Calculated properties

With HSE06 hybrid DFT, we obtain for PdNi2AgSn2 in Cmmm, No. 65 a ΔE_f of -0.2 eV per atom.

With TM, we obtain for Pt4Pd6LiAu in I4/mmm, No. 139 (remark: doubtful: it includes the strain energy of another functional's geometry) a ΔE_f of -0.1 eV per atom.

Calculations on ordered Ga0.75Al0.25P0.75Sb0.25 in Cm, No. 8 with SevenNet-l3i5 (machine-learned potential) yield a ΔE_f of -0.4 eV per atom.

With rSCAN, we obtain for MnAl2 in P4/mmm (remark: doubtful: it includes the strain energy of another functional's geometry) a ΔE_f of -0.2 eV per atom.

Calculations on LaAgCdAs2 in P3m1, No. 156 with r2SCAN meta-GGA yield a ΔE_f of -0.8 eV per atom.

With DFT-LDA, we obtain for ordered Hf0.75Zr0.25Se2 in P-3m1, No. 164 (remark: doubtful: it includes the strain energy of another functional's geometry) a ΔE_f of -1.3 eV per atom.

With vdW-DF-cx, we obtain for TaNbVN3 in Amm2, No. 38 (remark: doubtful: it includes the strain energy of another functional's geometry) a ΔE_f of -1.5 eV per atom.

With OFR2, we obtain for B2 PdAl a ΔE_f of -0.9 eV per atom. As measured, PdAl (phase not stated) has a formation enthalpy of -180 kJ/mol.

With RPA@r2SCAN, we obtain for SrO2 in P42/mnm, No. 136 a ΔE_f of -2.1 eV per atom. When SrO2 (I4/mmm) is measured, the formation enthalpy is -153.6 kcal/mol (298 K).

With OFR2, we obtain for Li2CdSiSe4 in I-4 a ΔE_f of -0.9 eV per atom.

Calculations on Li2HgPbO4 in I-42m, No. 121 with r2SCAN meta-GGA (remark: doubtful: it relaxed to a cell whose proportions differ from the given one's by over 8%) yield a ΔE_f of -1.3 eV per atom.

With HSE06 hybrid DFT, we obtain for Ni2In-type Mg2Sn in P63/mmc, No. 194 (remark: doubtful: it includes the strain energy of another functional's geometry) a ΔE_f of 0.0 eV per atom. When Mg2Sn (antifluorite, Fm-3m) is measured, the formation enthalpy is -76.57 kJ/mol (300 K).